Computed values

| crystal | system | theory | remark | result |
|---|---|---|---|---|
| supported Ta_5 cluster on bare TiN(111), Ti-terminated | most stable configuration found, no reaction with the surface | RPBE | the same calculation in r2SCAN+rVV10 missed its lab check; the slab's magnetism may be an artefact | formation energy per atom with respect to bulk metal 0.93 eV; per-atom atomization energy of the supported cluster, to free atoms and the bare surface 6.54 eV; binding energy relative to separate adsorbed clusters of 3 and 2 atoms (positive if bound) 1.18 eV |
| 2-atom Mo cluster on F-covered Si(100)-(2×1), each dimer atom bearing one F | most stable isomer identified, with any surface reaction | GGA-PBEsol | the same calculation in r2SCAN+rVV10 missed its lab check; an atom lies within the surface; it reacts with the surface, and a lower structure may well be missing | formation energy per atom with respect to bulk metal 2.26 eV; per-atom atomization energy of the supported cluster, to free atoms and the bare surface 4.86 eV |
| 6-atom Pt nucleus on a substrate-free MoS2 monolayer with one S vacancy for every 16 top S sites | most stable configuration found, no reaction with the surface | GGA-PBEsol | the same calculation in r2SCAN+rVV10 missed its lab check | formation energy per atom with respect to bulk metal 1.39 eV |
| molybdenum cluster (n = 6) on a bare monoclinic-phase HfO2(-111) substrate | most stable configuration found, no reaction with the surface | r2SCAN+rVV10 | this method missed its lab check | formation energy per atom with respect to bulk metal 2.29 eV; per-atom atomization energy of the supported cluster, to free atoms and the bare surface 3.70 eV; binding energy relative to separate adsorbed clusters of 4 and 2 atoms (positive if bound) 3.25 eV; binding energy relative to separate adsorbed clusters of 3 and 3 atoms (positive if bound) 3.64 eV |
| SiO2(101)-supported Mo_3 (α-cristobalite phase, 2.4 –OSiMe3 and 2.4 –OH per nm² of surface) | most stable configuration found, no reaction with the surface | rev-vdW-DF2 | the same calculation in r2SCAN+rVV10 missed its lab check; may include a change of the surface itself; an atom lies within the surface; rests on an intact structure that is metastable against reacting with the surface; the program warned about an electronic state | formation energy per atom with respect to bulk metal 3.99 eV; per-atom atomization energy of the supported cluster, to free atoms and the bare surface 2.77 eV |
| 2-atom rhodium cluster supported on β-Si3N4(10-10) bearing 4.5 NH2 and 4.5 NH per square nanometre | most stable configuration found, no reaction with the surface | GGA-PBEsol | the same calculation in r2SCAN+rVV10 missed its lab check; may include a change of the surface itself; an atom lies within the surface | formation energy per atom with respect to bulk metal 3.34 eV; per-atom atomization energy of the supported cluster, to free atoms and the bare surface 3.34 eV |